DFT results

Formula & Case & Method & Length of the shortest O-H···N H-bond, measured from the surface H atom to the acceptor [Å] & Largest change in d(Si–N) from the free to the adsorbed molecule [Å] & Largest change in d(C–N) from the free to the adsorbed molecule [Å] & Largest change in d(Si–C) from the free to the adsorbed molecule [Å] \\
\hline
SiMe3(NMe2) adsorbed on α-cristobalite SiO2(101) with 4.9 single silanols per nm² & molecular adsorption, coverage 0.61 nm⁻² & r²SCAN+rVV10 & 1.56 & 0.043 & 0.019 & -0.013 \\